Simulation summary

Q: What does HSE06 give for Mg2PbGeP2As2 [C2] (remark: doubtful: it includes the strain energy of another functional's geometry)?
A: The MgGePAs–MgPbPAs mixing energy (I212121 endmembers as reference) is 3.703 meV per atom.

Q: What does r²SCAN+D3(BJ) give for Hf2GeS4Se2 [Cm] (under uniaxial strain of -1.5% in the [010] direction, other dimensions fixed) (remark: without LO-TO splitting)?
A: The highest phonon wavenumber at q = 0 (without LO–TO splitting) is 364 cm^-1.

Q: What does r2SCAN give for CoPS (cobalt phosphosulphide) [Pmn21] (uniaxial [100] strain of +1%)?
A: The mean atomic volume is 13.5 Å3/atom.

Q: What does DD-PBE0 give for AsSeCl [C2/m] (at 4 GPa)?
A: The calculated E_g^dir is 1.790 eV.

Task: estimate the optB88-vdW result for TiNbRu3Al [Amm2].
Answer: mean density of states in a window of roughly ±0.2 eV centred on E_F 0.213 states/eV per atom

Q: What does HSE06 give for Rb2LaAgI6 [P-3m1] (remark: without LO-TO splitting)?
A: The highest phonon wavenumber at q = 0 (without LO–TO splitting) is 146 cm^-1.

Q: What does LDA give for ZrTa2N [P4/nmm]?
A: The mean density of states in a window of roughly ±0.2 eV centred on E_F is 0.656 states/eV per atom.

Task: estimate the PBEsol result for Sc3O [P6322].
Answer: bulk elastic modulus 90 GPa

Q: What does PBEsol give for Ga2In2As3Sb [Fmm2]?
A: The G_H is 29.92 GPa, the Hill-averaged Young's modulus is 76.39 GPa, the highest Γ-point phonon frequency of the simulation cell is 238.3 cm^-1, the Poisson's ratio (Voigt–Reuss–Hill average) is 0.277, the Vickers hardness H_V from an empirical formula is 4.518 GPa and the longitudinal wave speed c_L in a polycrystal is 4.181 km s⁻¹.

Q: What does HSE12 give for HfZr2TiO8 [Imm2]?
A: The calculated energy gap is 4.68 eV.

Task: estimate the HSE06 result for In5AlAs3Bi3 [P3m1].
Answer: calculated energy gap 0.00 eV

Q: What does PBEsol give for baddeleyite (zirconium(IV) oxide)?
A: The frequency of the lowest Γ-point optical mode (negative values denote imaginary frequencies) is 107.2 cm^-1, the mean phonon thermal conductivity κ_ph at a temperature of 300 K is 10.53 W/(m·K) and the average κ_L at room temperature (isotopically pure) is 10.64 W/(m·K).
In the lab, it shows a thermal conductivity of 7.1 W/(m K) (monoclinic, ceramic, 298 K, undoped).

Q: What does HSE06 give for Mg6NPBi2 [Fm-3m]?
A: The lattice parameter a is 9.263 Å, the density ρ is 5.088 g/cm^3 and the mean distance to the closest neighbouring atom is 2.397 Å.

Q: What does r2SCAN give for GdPdZn2Al [Imm2]?
A: The frequency of the lowest Γ-point optical mode (negative values denote imaginary frequencies) is 83.91 cm^-1.

Q: What does LDA give for Ag2AuGaF6 [C2/m]?
A: The conduction-band effective mass is 0.89 mₑ.

Q: What does PET-MAD-S 1.6 (machine-learned potential) give for Rh2ZnGe [P4/mmm]?
A: The frequency of the lowest Γ-point optical mode (negative values denote imaginary frequencies) is 102.6 cm^-1.